Computed values

transition-state theory on r2SCAN+rVV10 run on Cl-terminated Si(100)-(2×1) (one Cl per dimer atom), etch step (*Si)2(*SiCl)Si• + CF4(g) → (*Si)2(*SiCl)SiF + CF3(g) (the dangling bond taking F from CF4), 1.18 nm² cell (remark: this method missed its lab check on barriers; semilocal DFT tends to lower or remove radicals' barriers) finished: log₁₀ of the barrier-crossing rate (s⁻¹ per free site) from the gas phase at 25 °C and 1 Torr = -13.1, log₁₀ of the barrier-crossing rate (s⁻¹ per free site) from the gas phase at 250 °C and 1 Torr = -5.9, log₁₀ of the barrier-crossing rate (s⁻¹ per free site) from the gas phase at 600 °C and 1 Torr = -1.9, log10 of the elementary-step rate constant in s⁻¹ from the adsorbed state at T = 25 °C = -5.5, log10 of the elementary-step rate constant in s⁻¹ from the adsorbed state at T = 250 °C = 2.5
transition-state theory on ωB97M-V//r2SCAN+rVV10 run on α-cristobalite SiO2(101) with 4.9 single silanols per nm², reaction O-H* + AlMe3 → O-AlMe2* + CH4 (first ligand exchange), 1.63 nm² cell (remark: r2SCAN+rVV10 missed its lab check on barriers) finished: log10 r (r in s⁻¹ per free site), from the gas phase at 1 Torr and 200 °C = 4.4, log10 r (r in s⁻¹ per free site), from the gas phase at 1 Torr and 300 °C = 3.6, log10 r (r in s⁻¹ per free site), from the gas phase at 1 Torr and 400 °C = 3.0, log10 k_ads→TS (k in s⁻¹) at 100 °C = 6.0, log10 k_ads→TS (k in s⁻¹) at 200 °C = 7.5, log10 k_ads→TS (k in s⁻¹) at 300 °C = 8.5
transition-state theory on r2SCAN+rVV10 run on biaxially strained (+1.5%) clean Ge(001)-(2×1), reaction Si2H6(g) → SiH3* + SiH3* (dissociative adsorption; the two halves go to facing atoms of two dimer rows) at whichever two nearby dimer atoms give the lowest path (bare Ge and bare Ge), 2.64 nm² cell (remark: this method missed its lab check on barriers; a lower path may exist) finished: log10 r (r in s⁻¹ per free site), from the gas phase at 1 Torr and 300 °C = -2.7, log10 r (r in s⁻¹ per free site), from the gas phase at 1 Torr and 400 °C = -2.1, log10 r (r in s⁻¹ per free site), from the gas phase at 1 Torr and 500 °C = -1.7, log10 k_ads→TS (k in s⁻¹) at 300 °C = 3.8, log10 k_ads→TS (k in s⁻¹) at 400 °C = 5.0, log10 k_ads→TS (k in s⁻¹) at 500 °C = 5.9
transition-state theory on RPBE//r2SCAN+rVV10 run on clean Si0.25Ge0.75(001)-2×1, strained to the lattice of Si (−3.0%), reaction SiH4(g) → SiH3* + H* (dissociative adsorption) at the two atoms of one dimer (bare Si and bare Si), 2.36 nm² cell (remark: r2SCAN+rVV10 missed its lab check on barriers; one random arrangement of the alloy) finished: log10 r (r in s⁻¹ per free site), from the gas phase at 1 Torr and 300 °C = -1.5, log10 r (r in s⁻¹ per free site), from the gas phase at 1 Torr and 400 °C = -0.8, log10 r (r in s⁻¹ per free site), from the gas phase at 1 Torr and 500 °C = -0.3
transition-state theory on ωB97M-V//r2SCAN+rVV10 run on H-covered GaN(0001), reaction Al(CH3)3(g) + H* → Al(CH3)2* + CH4(g) (exchange with a surface group; the molecule's C atom bonds to the surface group's H atom, and the rest of the molecule stays on the surface) at a surface Ga atom, H on three top atoms in four, 1.05 nm² cell (remark: not checked against measurements; other bonds change too) finished: log10 r (r in s⁻¹ per free site), from the gas phase at 1 Torr and 700 °C = -4.2, log10 r (r in s⁻¹ per free site), from the gas phase at 1 Torr and 900 °C = -3.5, log10 r (r in s⁻¹ per free site), from the gas phase at 1 Torr and 1100 °C = -3.0
transition-state theory on rev-vdW-DF2//r2SCAN+rVV10 run on bare c(4×4)β-reconstructed GaAs(001) surface, reaction PH3(g) → PH2* + H* (dissociative adsorption) at the two atoms of one dimer (bare As and bare As), the dimer is the middle one of its block, 1.28 nm² cell (remark: r2SCAN+rVV10 missed its lab check on barriers) finished: log10 r (r in s⁻¹ per free site), from the gas phase at 1 Torr and 400 °C = -9.0, log10 r (r in s⁻¹ per free site), from the gas phase at 1 Torr and 550 °C = -6.8, log10 r (r in s⁻¹ per free site), from the gas phase at 1 Torr and 700 °C = -5.2, log10 k_ads→TS (k in s⁻¹) at 400 °C = -1.3, log10 k_ads→TS (k in s⁻¹) at 550 °C = 1.1
transition-state theory on HSE06-D3(BJ)//r2SCAN+rVV10 run on clean (110) surface of Al0.5Ga0.5As, reaction AsH3(g) → AsH2* + H* (dissociative adsorption; AsH2 goes to the Ga atom and H to the As atom) at two bonded surface atoms (bare Ga and bare As), 1.36 nm² cell (remark: r2SCAN+rVV10 missed its lab check on barriers; one random arrangement of the alloy) finished: log10 r (r in s⁻¹ per free site), from the gas phase at 1 Torr and 400 °C = -0.7, log10 r (r in s⁻¹ per free site), from the gas phase at 1 Torr and 550 °C = 0.0, log10 r (r in s⁻¹ per free site), from the gas phase at 1 Torr and 700 °C = 0.5, log10 k_ads→TS (k in s⁻¹) at 400 °C = 3.7, log10 k_ads→TS (k in s⁻¹) at 550 °C = 5.3, log10 k_ads→TS (k in s⁻¹) at 700 °C = 6.4
transition-state theory on r2SCAN+rVV10 run on Si0.5Ge0.5(100) 2×1 with a single H bonded to each dimer atom, etch step (*Si)2(*SiH)GeH + Cl2(g) → (*Si)2GeHCl + *SiHCl (Cl2 breaking the Ge-Si dimer bond), at a site where one Ge atom starts bonded to H at 1.54, Si at 2.40, Si at 2.41, Si at 2.44 Å, 1.22 nm² cell (remark: this method missed its lab check on barriers; a lower path may exist; one random arrangement of the alloy) finished: log10 r (r in s⁻¹ per free site) from the gas phase at 1 Torr, 25 °C = 1.6, log10 r (r in s⁻¹ per free site) from the gas phase at 1 Torr, 250 °C = 2.2, log10 r (r in s⁻¹ per free site) from the gas phase at 1 Torr, 600 °C = 2.6, log10 k_ads→TS (s⁻¹) at 25 °C, adsorbed state as reactant = 7.4, log10 k_ads→TS (s⁻¹) at 250 °C, adsorbed state as reactant = 9.5, log10 k_ads→TS (s⁻¹) at 600 °C, adsorbed state as reactant = 10.7
transition-state theory on RPBE//r2SCAN+rVV10 run on amorphous form of AlOF, ligand transfer F* + BCl3 → Cl* + BFCl2, which hands Cl to a top Al atom (originally bonded to 4 F and 2 O), 1.39 nm² cell (remark: r2SCAN+rVV10 missed its lab check on barriers; a lower path may exist; much of the barrier may be the way back from a partly reacted state; one site of one small amorphous model; the barrier may be largely the molecule's release from another site; the starting site has a lower form; this method's largest rise lies between other states) finished: log10 r (r in s⁻¹ per free site) from the gas phase at 1 Torr, 150 °C = -8.6, log10 r (r in s⁻¹ per free site) from the gas phase at 1 Torr, 250 °C = -6.6, log10 r (r in s⁻¹ per free site) from the gas phase at 1 Torr, 350 °C = -5.3
transition-state theory on r2SCAN+rVV10 run on β-Si3N4(0001) surface with 6.0 NH2/nm² and 6.0 NH/nm², reaction N-H* + HfBr4 → N-HfBr3* + HBr (first ligand exchange), 1.50 nm² cell (remark: this method missed its lab check on barriers; a lower path may exist; the products lie above the transition state) finished: log10 r (r in s⁻¹ per free site), from the gas phase at 1 Torr and 200 °C = 4.0, log10 r (r in s⁻¹ per free site), from the gas phase at 1 Torr and 300 °C = 3.1, log10 r (r in s⁻¹ per free site), from the gas phase at 1 Torr and 400 °C = 2.5
transition-state theory on r2SCAN+rVV10 run on monolayer MoS2, with one top S in 16 missing, etch step HF(g) → F (on 1 Mo) + H (on 2 Mo) (HF splitting its H-F bond, starting over Mo and S), 1.40 nm² cell (remark: not checked against measurements) finished: log₁₀ of the barrier-crossing rate (s⁻¹ per free site) from the gas phase at 25 °C and 1 Torr = -0.2, log₁₀ of the barrier-crossing rate (s⁻¹ per free site) from the gas phase at 250 °C and 1 Torr = 1.0, log₁₀ of the barrier-crossing rate (s⁻¹ per free site) from the gas phase at 600 °C and 1 Torr = 1.8, log10 of the elementary-step rate constant in s⁻¹ from the adsorbed state at T = 25 °C = 4.8, log10 of the elementary-step rate constant in s⁻¹ from the adsorbed state at T = 250 °C = 7.4
transition-state theory on RPBE//r2SCAN+rVV10 run on fluorinated monoclinic HfO2(-111) surface at a F coverage of 18.3 nm⁻², ligand transfer F* + BCl3 → Cl* + BFCl2, which hands Cl to a top Hf atom (originally bonded to 5 F and 3 O), 1.31 nm² cell (remark: r2SCAN+rVV10 missed its lab check on barriers; a lower path may exist; a surface atom is also pulled from its site; the starting site has a lower form; the surface is metastable, as it has a lower form) finished: log10 r (r in s⁻¹ per free site) from the gas phase at 1 Torr, 150 °C = -9.7, log10 r (r in s⁻¹ per free site) from the gas phase at 1 Torr, 250 °C = -7.6, log10 r (r in s⁻¹ per free site) from the gas phase at 1 Torr, 350 °C = -6.1
transition-state theory on ωB97M-V//r2SCAN+rVV10 run on AlN(10-10) with Al-NH2 and N-H surface groups, one on each top Al and N atom, reaction N-AlMeCl* + NH3 → N-AlCl(NH2)* + CH4 (co-reactant's ligand exchange; following N-H* + AlMe2Cl → N-AlMeCl* + CH4; the grafted Al is bonded to one N and one NH2 of the surface), 0.93 nm² cell (remark: r2SCAN+rVV10 missed its lab check on barriers) finished: log10 r (r in s⁻¹ per free site), from the gas phase at 1 Torr and 100 °C = -15.6, log10 r (r in s⁻¹ per free site), from the gas phase at 1 Torr and 200 °C = -11.8, log10 r (r in s⁻¹ per free site), from the gas phase at 1 Torr and 300 °C = -9.2, log10 r (r in s⁻¹ per free site), from the gas phase at 1 Torr and 400 °C = -7.4, log10 k_ads→TS (k in s⁻¹) at 100 °C = -9.9, log10 k_ads→TS (k in s⁻¹) at 200 °C = -5.0
transition-state theory on rev-vdW-DF2//r2SCAN+rVV10 run on 4H-SiC(0001), with one OH on each top Si atom, reaction O-H* + HfCl4 → O-HfCl3* + HCl (first ligand exchange), 0.98 nm² cell (remark: r2SCAN+rVV10 missed its lab check on barriers; on the hexagonally stacked one of this polytype's two terraces) finished: log10 r (r in s⁻¹ per free site), from the gas phase at 1 Torr and 400 °C = 4.0, log10 k_ads→TS (k in s⁻¹) at 100 °C = 10.4, log10 k_ads→TS (k in s⁻¹) at 200 °C = 10.8, log10 k_ads→TS (k in s⁻¹) at 300 °C = 11.1, log10 k_ads→TS (k in s⁻¹) at 400 °C = 11.3
transition-state theory on RPBE//r2SCAN+rVV10 run on bare Ti(0001), etch step CHF3(g) → CHF (on 3 Ti) + 2 F (each on 3 Ti) (CHF3 breaking its C-F bond), 1.19 nm² cell (remark: not checked against measurements; its electronic state is in doubt; r2SCAN+rVV10's magnetism here may be an artefact) finished: log10 r (r in s⁻¹ per free site) from the gas phase at 1 Torr, 25 °C = -11.4, log10 r (r in s⁻¹ per free site) from the gas phase at 1 Torr, 250 °C = -5.3, log10 r (r in s⁻¹ per free site) from the gas phase at 1 Torr, 600 °C = -1.8
transition-state theory on rev-vdW-DF2//r2SCAN+rVV10 run on bare anatase TiO2(101), etch step CH3Cl(g) → CH3 (on 1 O) + Cl (on 1 Ti) (CH3Cl breaking its C-Cl bond), 1.16 nm² cell (remark: not checked against measurements) finished: log10 r (r in s⁻¹ per free site) from the gas phase at 1 Torr, 25 °C = -16.3, log10 r (r in s⁻¹ per free site) from the gas phase at 1 Torr, 250 °C = -8.6, log10 r (r in s⁻¹ per free site) from the gas phase at 1 Torr, 600 °C = -4.3, log10 k_ads→TS (s⁻¹) at 25 °C, adsorbed state as reactant = -13.5, log10 k_ads→TS (s⁻¹) at 250 °C, adsorbed state as reactant = -2.6, log10 k_ads→TS (s⁻¹) at 600 °C, adsorbed state as reactant = 3.2